Zr2CN (space group No. 166), niobium substitutional on zirconium, 1 of 14 replaced; DFT (r2SCAN); electronic density of states near the Fermi level (within about 0.4 eV): 0.249 states/eV per atom
NbSe2, phosphorus substitutional on selenium in a sheet, with 4.17% phosphorus and +0.5% equibiaxial strain in the sheet plane; GFN1-xTB (tight binding); electronic density of states near the Fermi level (within about 0.4 eV): 0.954 states/eV per atom
Ta2W2Se5Te3 (space group No. 156); DFT (LDA) (remark: doubtful); electronic density of states near the Fermi level (within about 0.4 eV): 0.442 states/eV per atom
Zr3C2N (space group No. 162); DFT-PBEsol; electronic density of states near the Fermi level (within about 0.4 eV): 0.334 states/eV per atom
beta-tin Si; DFT (r2SCAN); electronic density of states near the Fermi level (within about 0.4 eV): 0.328 states/eV per atom
fcc Ir (space group No. 225); PW91; electronic density of states near the Fermi level (within about 0.4 eV): 0.863 states/eV per atom
ZrTi4N5 (space group No. 71), oxygen substitutional on nitrogen (site 1 of 3), 10% O substitution; DFT-PBE; electronic density of states near the Fermi level (within about 0.4 eV): 0.419 states/eV per atom
NbMoAl10 (space group No. 148), neutral vacant molybdenum site, simulation box of 48 atoms; rev-vdW-DF2; electronic density of states near the Fermi level (within about 0.4 eV): 0.269 states/eV per atom